Crystal; Space group; Theory; Result
C15H20N2O; Cc; r2SCAN+rVV10; splitting of the top two valence bands 0.00 eV
Sc₂Ni₆Si; C2/m, monoclinic; r2SCAN meta-GGA; heat of formation -0.52 eV per atom
C₁₄H₈Mn₂N₁₂W; P1̄, triclinic; r2SCAN+rVV10; volume 12.9 A^3/atom
LaIr; Cmcm, orthorhombic; r2SCAN meta-GGA; bulk modulus K 93 GPa
Ru2Sn3; P-4c2; r2SCAN meta-GGA; nearest-neighbour bond length d(Ru–Sn) 2.58 angstrom
BNH₃F₃; Pbca, orthorhombic; r2SCAN+rVV10; "a-axis hole effective mass 6.1 m₀; hole effective mass along the c axis 10 m₀; m*_h,b 16 m₀"
C₁₃H₁₃N₃O₆; P1̄, triclinic; r2SCAN+rVV10; "number of 2p electrons per nitrogen atom in filled states 2.5; occupied N 2p band center relative to the valence band maximum -6.69 eV"
Cu₃(SeO₃)₂Br₂; C2/m, monoclinic; r2SCAN+rVV10 shifted to the HSE06 gap; "refractive index at 589 nm in a direction 49° from the a axis 1.89; index of refraction at 589 nm for light polarized 30° from the c-axis 2.38; refractive index n_b at 589 nm 2.45"
Ba₂Pd₆GeSb; C2/m, monoclinic; r2SCAN meta-GGA; "PDOS(E_F) of barium 5d orbitals per eV per atom of Ba 0.23; PDOS(E_F) of palladium 4d orbitals per eV per atom of Pd 0.27; PDOS(E_F) of germanium 4s orbitals per eV per atom of Ge 0.018; PDOS(E_F) of germanium 4p orbitals per eV per atom of Ge 0.74; PDOS(E_F) of antimony 5s orbitals per eV per atom of Sb 0.040; PDOS(E_F) of antimony 5p orbitals per eV per atom of Sb 0.62"
MoAs; P-6m2; r2SCAN meta-GGA; "mean atoms-in-molecules (AIM) charge on Mo 0.67 e; mean atoms-in-molecules (AIM) charge on As -0.67 e"
V₃Cr₂Rh; P4/mmm, tetragonal; r2SCAN meta-GGA; "PDOS(E_F) of vanadium 3d orbitals per eV per atom of V 1.10; PDOS(E_F) of chromium 3d orbitals per eV per atom of Cr 0.33; PDOS(E_F) of rhodium 4d orbitals per eV per atom of Rh 0.63"
Na₃H₅Se₄O₁₆; P1̄, triclinic; HSE06 hybrid DFT; calculated band gap 5.89 eV